DFT results

(100)-oriented VTaSi surface (space group P4/nmm, No. 129), d_slab = 5.3 Å by r²SCAN → calculated band gap 0.0 eV
AgAuCa6 (space group I4/mmm, No. 139) by vdW-DF2 → calculated band gap 0.0 eV
Ni3PdCo4 (space group C2/m, No. 12), neutral point defect Ni_Co (next to 9 Co and 3 Ni), supercell size: 32 atoms by r²SCAN → mean outward shift of the defect site's first shell of neighbours 0.001 Å, largest shift of a host atom 0.022 Å
Mg3SiS (space group Imma, No. 74) by MACE-MPA-0 (machine-learned potential) → formation energy -0.4 eV/atom